Computed values

Q: What does HSE06 hybrid DFT give for CoCu₃In₆ [No. 156]?
A: The calculated bandgap is 0.00 eV.

Task: estimate the PBEsol+DMFT result for FeCo₄Ir₇ [No. 10].
Answer: calculated bandgap 0.00 eV

Q: What does r2SCAN meta-GGA give for Fr₄RbBr₅(100) [No. 71] (7.7 Å film)?
A: The calculated bandgap is 3.93 eV.

Task: estimate the BLYP result for Ta₂Ru₃IrAl₂ [No. 99].
Answer: calculated bandgap 0.00 eV

Q: What does HSE06 hybrid DFT give for Hf₄GeC₂Bi [No. 187]?
A: The calculated bandgap is 0.00 eV.

Task: estimate the HSE06 hybrid DFT result for TlNiO₃ [No. 62].
Answer: calculated bandgap 0.00 eV

Q: What does HISS give for Pb₂HgS₂I₂ [No. 12]?
A: The calculated bandgap is 3.27 eV.

Task: estimate the HSE12 result for the (11-20) surface of BaNiO3 [P63mc] (11.2 Å film).
Answer: calculated bandgap 3.12 eV